At the perturbation theory (r²SCAN) level, Ir4 La1 Sb9 Sn3 (R3) (temperature: 300, bands: hse06, carriers: electrons, doping: 19) shows an electronic dielectric constant supplied to AMSET of 23.8.
According to perturbation theory (r²SCAN), La1 Nb3 S6 (P6$_{3}$22) (temperature: 900, bands: hse06, carriers: holes, doping: 19) has an electronic dielectric constant supplied to AMSET of 11.3.